First-principles data

vdW-DF-cx gives ordered Ba1.5Sr0.5Pd2Ag in C2 (remark: doubtful: it includes the strain energy of another functional's geometry) an enthalpy of mixing ΔH_mix from the Immm end members Sr2Pd2Ag and Ba2Pd2Ag of 2.353 meV per atom.